[PET-OMat-S (machine-learned potential)] diplatinum silicide (P31m, trigonal), Re_Pt (4-fold site), 1 in 18: substitutional energy = 1.80 eV
[PBEsol] Ir3Ru (P63/mmc, hexagonal), Mn_Ru, 1 in 6: substitutional energy = -0.61 eV
[SG4] NbTaAsP (Pc, monoclinic), Ti_Ta (site 1 of 2), 1 in 8 (remark: doubtful: it includes the strain energy of another functional's geometry): substitutional energy = -0.47 eV
[SevenNet-0 (machine-learned potential)] GeAsSe, Te_As in a sheet, 1 in 12: substitutional energy = 0.04 eV
[LDA] Zr5Si3 (Fmmm, orthorhombic), Ge_Si (9-fold site), 1 in 12 (remark: doubtful: it includes the strain energy of another functional's geometry): substitutional energy = 0.23 eV
[HSE06] Ti2LaSrO6 (Pmn21, orthorhombic), N_O (site 3 of 4), 1 in 24 (remark: doubtful: it includes the strain energy of another functional's geometry): substitutional energy = 2.52 eV
[TM] Al6Cu3Co (P3m1, trigonal), Si_Al (site 6 of 6), 1 in 18 (remark: doubtful: it includes the strain energy of another functional's geometry): substitutional energy = 0.58 eV
[PBEsol] ZnFe4Ti (F-43m, cubic), Mg_Zn, 1 in 4 (remark: doubtful): substitutional energy = 0.19 eV
[PET-OMat-S (machine-learned potential)] YGaAl6N8 (P-42m), Ca substituting for Y, 1 in 4: substitutional energy = 2.21 eV
[rev-vdW-DF2] monoclinic arsenic telluride, Ga_Te (site 1 of 3), 1 in 18 (remark: doubtful): substitutional energy = 0.90 eV
[HSE06] SnPb3Se2Te2 (P1, triclinic), Bi_Te (next to 4 Pb and 2 Sn), 1 in 8 (remark: doubtful: it includes the strain energy of another functional's geometry): substitutional energy = 1.59 eV
[r2SCAN] monoclinic indium tantalate, Co_Ta, 1 in 4: substitutional energy = 9.48 eV
[BLYP] TiF3 (Pm-3m), Mn substituting for Ti, 1 in 8 (remark: doubtful: it includes the strain energy of another functional's geometry): substitutional energy = 2.38 eV
[HSE06] AuCs4HCl2 (P2/m, monoclinic), Br_Cl (site 1 of 2), 1 in 8: substitutional energy = 0.22 eV
[HSE06] Pd7In (Fm-3m), Pb substituting for In, 1 in 4: substitutional energy = 0.55 eV
[r2SCAN] Cs2AgNbSe4 (C2/c), Sb substituting for Se, 1 in 16: substitutional energy = 2.42 eV
[vdW-DF-cx] TaBiBa2O6 (R-3, rhombohedral), W_Ba, 1 in 6 (remark: doubtful: it includes the strain energy of another functional's geometry): substitutional energy = 7.36 eV
[LDA] GaZn2CuTe4 (I-42m, tetragonal), Bi_Te, 1 in 16 (remark: doubtful: it includes the strain energy of another functional's geometry): substitutional energy = 1.41 eV
[SCAN+rVV10] ordered inverse spinel zinc orthotitanate, vanadium-on-titanium substitution, 1 in 4 (remark: doubtful: it includes the strain energy of another functional's geometry): substitutional energy = 2.25 eV
[r2SCAN] chalcopyrite CdGeAs2 (I-42d), Mn substituting for Cd, 1 in 8 (remark: doubtful): substitutional energy = -0.14 eV
[r2SCAN] Mo8TaTi3 (Immm, orthorhombic), W_Mo (next to 4 Mo, 1 Ta and 3 Ti), 1 in 24: substitutional energy = 0.15 eV
[r2SCAN] YRb2CsI6 (R3, rhombohedral), Se_I (site 1 of 2), 1 in 18: substitutional energy = 1.92 eV
[LDA] Mn3SnC (Pm-3m), Ge substituting for C, 1 in 8 (remark: doubtful: it includes the strain energy of another functional's geometry): substitutional energy = 3.58 eV
[r2SCAN+SOC] Hf3Zr5N8 (R-3m), Ti substituting for Zr (site 3 of 3), 1 in 10 (remark: doubtful: it includes the strain energy of another functional's geometry): substitutional energy = 0.35 eV
[PET-OMat-S (machine-learned potential)] PdPt5Se12 (C2/m, monoclinic), Br_Se (site 4 of 4), 1 in 24 (remark: doubtful: it includes the strain energy of another functional's geometry): substitutional energy = 0.20 eV
[LDA] beta-yttrium disilicate, Cd_Si, 1 in 6 (remark: doubtful: it includes the strain energy of another functional's geometry): substitutional energy = 11.55 eV
[r2SCAN] Re3MoO12 (Pmmm), Nb substituting for Re (site 1 of 2), 1 in 6 (remark: doubtful): substitutional energy = -3.85 eV
[r2SCAN] In7AsSb6 (I-4m2, tetragonal), Cd_In (site 2 of 4), 1 in 14: substitutional energy = 0.66 eV
[HSE06] SrCa2Te3 (P-3m1), Se substituting for Te (next to 3 Ca and 3 Sr), 1 in 12 (remark: doubtful: it includes the strain energy of another functional's geometry): substitutional energy = -0.54 eV
[PBEsol] GaNb6Ti (Amm2, orthorhombic), Hf_Ti, 1 in 4: substitutional energy = 0.18 eV
[PET-OMat-S (machine-learned potential)] GeS2 (P42/nmc), C substituting for S, 1 in 16 (remark: doubtful: it includes the strain energy of another functional's geometry): substitutional energy = 4.60 eV
[PET-OMat-S (machine-learned potential)] CoCr2 (I4/mmm, tetragonal), Al_Co, 1 in 9: substitutional energy = 0.02 eV